Crystal, Symmetry, Case, Method, Remark, Residual resistivity [μΩ cm], Residual resistivity per defect concentration [μΩ cm per % of sites]
nickel monosilicide, Pnma, "randomly located oxygen interstitial defects (O_i), 12.0 per 100 lattice sites, atoms at rest, averaged over directions", r²SCAN + Kubo-Greenwood on PBEsol geometries, "not checked against measurements; a cell changed shape, which a film might not allow; not fully relaxed", 172, 14